| crystal | case | theory | remark | result |
|---|---|---|---|---|
| Si(100)-(2×1), with one H on each dimer atom | surface Si atom (bonded to H and Si, and to 2 F of the adsorbate; 0.8 Å above the adsorbate-free surface's top heavy atom) beside reacted ClF3 (split into Cl (on Si) and 3 × F (on Si)), coverage 0.85 per nm² | r2SCAN ΔSCF on r2SCAN+rVV10 geometries | other products may be lower | Si 2p3/2 BE (vs. E_vac of the adsorbate-free surface, one-point calibration to experiment) 106.40 eV; Si 2p3/2 CLS relative to the substrate component 2.55 eV; initial-state contribution to the substrate-referenced silicon 2p3/2 binding-energy shift 1.25 eV; Si 2p3/2 XPS shift due to final-state effects, measured from the substrate's own peak 1.30 eV |
| OH-terminated α-cristobalite SiO2(101) bearing 4.9 single Si–OH groups per square nanometer | Si atom (in C4H12NSi; bonded to N and 2 C, and to O of the surface) of the adsorbed product of the step O-H* + SiMe2(NMe2)2 → O-SiMe2(NMe2)* + HNMe2, surface coverage 0.61 nm⁻² | r2SCAN ΔSCF on r2SCAN+rVV10 geometries | its lab check passed, but had no case like this; the product may have lower forms | Si 2p3/2 BE (vs. E_vac of the adsorbate-free surface, one-point calibration to experiment) 107.03 eV; Si 2p3/2 CLS relative to the substrate component -1.61 eV; initial-state contribution to the substrate-referenced silicon 2p3/2 binding-energy shift -1.32 eV; Si 2p3/2 XPS shift due to final-state effects, measured from the substrate's own peak -0.29 eV |
| bare CoSi2(111), ending in a Si-Co-Si trilayer | surface Si atom (bonded to 3 Co and Si, and to N of the adsorbate; 0.1 Å above the adsorbate-free surface's top heavy atom) beside intact adsorbed Zr(NEtMe)4, coverage 0.91 per nm² | r2SCAN ΔSCF on r2SCAN+rVV10 geometries | its lab check passed, but had no case like this | Si 2p3/2 BE (vs. E_F, one-point calibration to experiment) 99.36 eV; Si 2p3/2 CLS relative to the substrate component -0.03 eV; initial-state contribution to the substrate-referenced silicon 2p3/2 binding-energy shift -0.04 eV; Si 2p3/2 XPS shift due to final-state effects, measured from the substrate's own peak 0.01 eV |
| bare NiSi(010), in the setting Pnma, whose b is the shortest axis | surface Si atom (bonded to 4 Ni and Si, and to Si of the adsorbate; 0.1 Å above the adsorbate-free surface's top heavy atom) beside reacted SiH3Cl (split into SiH3 (on Ni and Si) and Cl (on Si)), coverage 0.89 per nm² | PBEsol ΔSCF on r2SCAN+rVV10 geometries | its lab check passed, but had no case like this; the thin slab distorts; the surface is metastable, as it has a lower form; other products may be lower | Si 2p3/2 BE (vs. E_F, one-point calibration to experiment) 99.43 eV; Si 2p3/2 CLS relative to the substrate component -0.33 eV |